Computed values

compound  symmetry  method  result
monoclinic Cs₂TlYCl₆  P2₁/c  r2SCAN+rVV10  5p orbital population per Cs atom (occupied states) 6.0; band center ε_5p − E_VBM of occupied Cs states -6.58 eV; 6s orbital population per Tl atom (occupied states) 1.9; band center ε_6s − E_VBM of occupied Tl states -2.75 eV; 6p orbital population per Tl atom (occupied states) 0.8; 4d orbital population per Y atom (occupied states) 1.6
tetragonal Fe₂Ir₆Zn  P4₂/mnm  r2SCAN meta-GGA  3d orbital population per Fe atom (occupied states) 6.5; mean energy of the filled iron 3d states measured from the Fermi level -3.43 eV; 5d orbital population per Ir atom (occupied states) 8.0; mean energy of the filled iridium 5d states measured from the Fermi level -3.56 eV; 3d orbital population per Zn atom (occupied states) 10; mean energy of the filled zinc 3d states measured from the Fermi level -7.25 eV
orthorhombic CsHgScTe₃  Cmcm  r2SCAN+rVV10  5p orbital population per Cs atom (occupied states) 6.0; band center ε_5p − E_VBM of occupied Cs states -9.05 eV; 5d orbital population per Hg atom (occupied states) 9.9; band center ε_5d − E_VBM of occupied Hg states -7.38 eV; 3d orbital population per Sc atom (occupied states) 1.6; band center ε_3d − E_VBM of occupied Sc states -2.33 eV
tetragonal Cs₂TlZrOF₅  I4mm  r2SCAN meta-GGA  4d orbital population per Zr atom (occupied states) 1.7; band center ε_4d − E_VBM of occupied Zr states -3.69 eV; 2p orbital population per O atom (occupied states) 4.9; band center ε_2p − E_VBM of occupied O states -1.13 eV; 2p orbital population per F atom (occupied states) 5.6; band center ε_2p − E_VBM of occupied F states -3.75 eV
hexagonal Cr₄ZnGaN₂  P6̄m2  r2SCAN meta-GGA  3d orbital population per Cr atom (occupied states) 4.8; mean energy of the filled chromium 3d states measured from the Fermi level -2.67 eV; 3d orbital population per Zn atom (occupied states) 10; mean energy of the filled zinc 3d states measured from the Fermi level -7.14 eV; 4s orbital population per Ga atom (occupied states) 1.1; mean energy of the filled gallium 4s states measured from the Fermi level -7.11 eV
orthorhombic Ba₄AsOTe  Cmcm  r2SCAN+rVV10  5p orbital population per Ba atom (occupied states) 5.9; mean energy of the filled barium 5p states measured from the Fermi level -14.88 eV; 4s orbital population per As atom (occupied states) 1.8; mean energy of the filled arsenic 4s states measured from the Fermi level -10.49 eV; 4p orbital population per As atom (occupied states) 4.8; mean energy of the filled arsenic 4p states measured from the Fermi level -2.54 eV
orthorhombic Sc₂SnO  Pnma  r2SCAN meta-GGA  2p orbital population per O atom (occupied states) 4.9; mean energy of the filled oxygen 2p states measured from the Fermi level -6.24 eV
hexagonal Ba₃BiN  P6₃/mmc  r2SCAN+rVV10  5p orbital population per Ba atom (occupied states) 6.0; band center ε_5p − E_VBM of occupied Ba states -13.27 eV; 6s orbital population per Bi atom (occupied states) 1.8; band center ε_6s − E_VBM of occupied Bi states -9.56 eV; 6p orbital population per Bi atom (occupied states) 4.8; band center ε_6p − E_VBM of occupied Bi states -1.09 eV
hexagonal Hf₄AlC₃  P6₃/mmc  r2SCAN meta-GGA  5d orbital population per Hf atom (occupied states) 2.8; 3p orbital population per Al atom (occupied states) 2.3; mean energy of the filled aluminum 3p states measured from the Fermi level -2.23 eV; 2p orbital population per C atom (occupied states) 3.3; mean energy of the filled carbon 2p states measured from the Fermi level -3.30 eV
rhombohedral La₅Y₃As₈  R3̄m  r2SCAN+rVV10  4p orbital population per As atom (occupied states) 4.0; mean energy of the filled arsenic 4p states measured from the Fermi level -1.82 eV
LaNi2As2  P4/nmm  r2SCAN meta-GGA  5d orbital population per La atom (occupied states) 2.3; 4f orbital population per La atom (occupied states) 0.2; mean energy of the filled lanthanum 4f states measured from the Fermi level -1.99 eV; 3d orbital population per Ni atom (occupied states) 8.9; mean energy of the filled nickel 3d states measured from the Fermi level -2.03 eV; 4s orbital population per As atom (occupied states) 1.6
triclinic C₁₉H₁₅NO₅  P1̄  r2SCAN+rVV10  2p orbital population per C atom (occupied states) 2.7; band center ε_2p − E_VBM of occupied C states -4.92 eV; 1s orbital population per H atom (occupied states) 0.7; band center ε_1s − E_VBM of occupied H states -5.45 eV; 2p orbital population per O atom (occupied states) 4.4; band center ε_2p − E_VBM of occupied O states -3.68 eV
rhombohedral Pt₂In₁₄Ga₃O₈F₁₅  R3̄  r2SCAN meta-GGA  4s orbital population per Ga atom (occupied states) 0.5; band center ε_4s − E_VBM of occupied Ga states -6.74 eV; 4p orbital population per Ga atom (occupied states) 0.7; band center ε_4p − E_VBM of occupied Ga states -4.65 eV; 2p orbital population per O atom (occupied states) 4.9; band center ε_2p − E_VBM of occupied O states -3.37 eV
monoclinic Li₃MnSbO₆  C2  r2SCAN+U  2p orbital population per O atom (occupied states) 5.1; band center ε_2p − E_VBM of occupied O states -2.11 eV
rhombohedral SrMo₆S₈  R3̄  r2SCAN meta-GGA  4d orbital population per Mo atom (occupied states) 5.1; mean energy of the filled molybdenum 4d states measured from the Fermi level -2.66 eV; 3p orbital population per S atom (occupied states) 4.6; mean energy of the filled sulfur 3p states measured from the Fermi level -3.74 eV
tetragonal La₈GeSb₅  I4̄  r2SCAN+rVV10  5d orbital population per La atom (occupied states) 2.2; mean energy of the filled lanthanum 5d states measured from the Fermi level -2.05 eV; 4f orbital population per La atom (occupied states) 0.1; mean energy of the filled lanthanum 4f states measured from the Fermi level -1.68 eV; 4s orbital population per Ge atom (occupied states) 1.4; mean energy of the filled germanium 4s states measured from the Fermi level -7.80 eV
triclinic calcium carbonate  P1̄  r2SCAN meta-GGA  2p orbital population per C atom (occupied states) 1.4; band center ε_2p − E_VBM of occupied C states -5.93 eV; 2p orbital population per O atom (occupied states) 4.9; band center ε_2p − E_VBM of occupied O states -3.07 eV
monoclinic Na₃CmV₂O₈  P2₁/c  r2SCAN meta-GGA  number of electrons in occupied 6d states per curium atom 1.1; ε_6d − E_VBM (Cm, occupied states) -3.39 eV; number of electrons in occupied 5f states per curium atom 7.1; ε_5f − E_VBM (Cm, occupied states) -0.70 eV; 3d orbital population per V atom (occupied states) 3.0; band center ε_3d − E_VBM of occupied V states -3.69 eV
tetragonal Ag₂Au₉Sn  P4/mmm  r2SCAN meta-GGA  5p orbital population per Sn atom (occupied states) 2.8; mean energy of the filled tin 5p states measured from the Fermi level -4.30 eV
monoclinic NaIn₂MoF₈  C2/m  r2SCAN+U  5s orbital population per In atom (occupied states) 0.8; band center ε_5s − E_VBM of occupied In states -3.87 eV; 5p orbital population per In atom (occupied states) 0.8; band center ε_5p − E_VBM of occupied In states -3.45 eV; 4d orbital population per Mo atom (occupied states) 3.8; band center ε_4d − E_VBM of occupied Mo states -2.63 eV
KPd2Te3  R-3m  r2SCAN+rVV10  5p orbital population per Te atom (occupied states) 4.3; band center ε_5p − E_VBM of occupied Te states -2.76 eV
triclinic C₁₀H₁₂INO₆S  P1  r2SCAN+rVV10  2p orbital population per N atom (occupied states) 3.9; band center ε_2p − E_VBM of occupied N states -4.17 eV; 3p orbital population per S atom (occupied states) 1.6; band center ε_3p − E_VBM of occupied S states -6.89 eV; 5p orbital population per I atom (occupied states) 2.6; band center ε_5p − E_VBM of occupied I states -4.66 eV
cubic Ti₂MnFe  Fm3̄m  r2SCAN meta-GGA  3d orbital population per Ti atom (occupied states) 3.0; mean energy of the filled titanium 3d states measured from the Fermi level -1.79 eV; 3d orbital population per Mn atom (occupied states) 5.8; mean energy of the filled manganese 3d states measured from the Fermi level -2.22 eV; 3d orbital population per Fe atom (occupied states) 6.8; mean energy of the filled iron 3d states measured from the Fermi level -2.24 eV
monoclinic C₁₀H₁₆N₂O₃S₄  C2/c  r2SCAN+rVV10  2p orbital population per C atom (occupied states) 2.8; band center ε_2p − E_VBM of occupied C states -5.46 eV; 1s orbital population per H atom (occupied states) 0.6; band center ε_1s − E_VBM of occupied H states -5.92 eV; 2p orbital population per O atom (occupied states) 4.7; band center ε_2p − E_VBM of occupied O states -5.43 eV